Simulation summary

PBEsol+DMFT predicts that Ge substituting for Ga in MoMnGaC [P-3m1] (1 in 8) has a max. long-lived d moment (PM state) of 1.658 μB and a largest instantaneous d-shell magnetic moment of 2.433 μB.
PBEsol+DMFT predicts that the (11-20) surface plane of BaTaRhO6 (barium tantalum rhodium oxide) [P312] (7.9 Å thin film) has a max. long-lived d moment (PM state) of 0.111 μB, a largest instantaneous d-shell magnetic moment of 1.332 μB and a QP mass enhancement of 1.004.
PBEsol+DMFT gives the (1 0 1) surface plane of Fe-Pt-Ni compound Fe2Pt3Ni [P4/mmm] (10.4 Å thin film) a max. long-lived d moment (PM state) of 2.845 μB and a largest instantaneous d-shell magnetic moment of 2.988 μB.
PBEsol+DMFT gives a neutral Mg interstitial in Mg6NiO8 [Fm-3m] (30-atom cell) a max. long-lived d moment (PM state) of 1.017 μB and a largest instantaneous d-shell magnetic moment of 1.346 μB.
PBEsol+DMFT predicts that the (100) surface of Ni5O8 [C2/m] (9.0 Å film) (remark: not the ground state) has a max. long-lived d moment (PM state) of 1.836 μB and a largest instantaneous d-shell magnetic moment of 1.919 μB.
PBEsol+DMFT predicts that a neutral missing aluminum atom (VAl) (next to 4 Ni) in Ni-Ag-Al compound NiAg2Al4 [I4mm] (35-atom simulation cell) has a max. long-lived d moment (PM state) of 0.043 μB and a largest instantaneous d-shell magnetic moment of 0.929 μB.
PBEsol+DMFT predicts that a neutral O vacancy in K2MoO2S2 [C2/c] (28-atom cell) has a max. long-lived d moment (PM state) of 0.000 μB and a largest instantaneous d-shell magnetic moment of 1.669 μB.
PBEsol+DMFT gives Co5Te6 (cobalt telluride) [R-3] a max. long-lived d moment (PM state) of 0.299 μB, a largest instantaneous d-shell magnetic moment of 1.390 μB and a QP mass enhancement of 1.447.
PBEsol+DMFT gives the (11-20) surface plane of Co-Pd-Ni compound Co4PdNi [P3m1] (3.8 Å thin film) a max. long-lived d moment (PM state) of 1.650 μB, a largest instantaneous d-shell magnetic moment of 1.905 μB and a QP mass enhancement of 4.459.
PBEsol+DMFT gives the (110) surface of Ti2CoCu [P4mm] (4.3 Å film) a max. long-lived d moment (PM state) of 0.308 μB, a largest instantaneous d-shell magnetic moment of 1.718 μB and a QP mass enhancement of 1.348.
PBEsol+DMFT gives O substituting for F (next to 2 Ni and 1 Zn) in SrNi2ZnF8 [Cmmm] (1 in 32) a max. long-lived d moment (PM state) of 1.940 μB and a largest instantaneous d-shell magnetic moment of 1.955 μB.
PBEsol+DMFT gives the (0 1 0) surface plane of RuB (ruthenium monoboride) [Immm] (4.9 Å thin film) a max. long-lived d moment (PM state) of 0.171 μB, a largest instantaneous d-shell magnetic moment of 1.555 μB and a QP mass enhancement of 1.243.
PBEsol+DMFT predicts that a neutral missing iridium atom (VIr) in Ir-Rh-Ni compound IrRh2Ni5 [I4/mmm] (32-atom simulation cell) has a max. long-lived d moment (PM state) of 0.362 μB and a largest instantaneous d-shell magnetic moment of 1.251 μB.
PBEsol+DMFT predicts that NbCuTe2 (niobium copper telluride) [P2_1/m] has a max. long-lived d moment (PM state) of 0.110 μB, a largest instantaneous d-shell magnetic moment of 1.730 μB and a QP mass enhancement of 1.092.
PBEsol+DMFT gives the Ir-Rh-Co-Ni compound IrRh2Co2Ni3 [Fmmm] a max. long-lived d moment (PM state) of 1.093 μB, a largest instantaneous d-shell magnetic moment of 1.729 μB and a QP mass enhancement of 2.227.
PBEsol+DMFT predicts that Co substituting for Ir in RuIr3 [Pm-3m] (1 in 24) has a max. long-lived d moment (PM state) of 0.567 μB and a largest instantaneous d-shell magnetic moment of 1.602 μB.